DFT results

r²SCAN+rVV10 gives Nb on As's site in monoclinic As2Se3 (P21/c) (on the 4e site with 3 Se neighbours at a mean 2.43 Å) a net atomic charge of Nb from Bader analysis, defect charge state +2 of 1.67 e, a net atomic charge of Nb from Bader analysis, defect charge state +1 of 1.56 e, a net atomic charge of Nb from Bader analysis, defect charge state 0 of 1.42 e, a net atomic charge of Nb from Bader analysis, defect charge state -1 of 1.61 e and a net atomic charge of Nb from Bader analysis, defect charge state -2 of 1.63 e.
r2SCAN predicts that Nb on Al's site in GaAl7N8 (Cm) (an ordered alloy, on the 4b site with 4 N neighbours at a mean 1.89 Å) has a net atomic charge of Nb from Bader analysis, defect charge state +2 of 2.42 e, a net atomic charge of Nb from Bader analysis, defect charge state +1 of 2.10 e, a net atomic charge of Nb from Bader analysis, defect charge state 0 of 1.73 e and a net atomic charge of Nb from Bader analysis, defect charge state -1 of 1.39 e.